Computed values

compound; space group; method; net magnetic moment [μB/atom]
Pb2ZrTiO6; R3; r²SCAN+rVV10; 0.00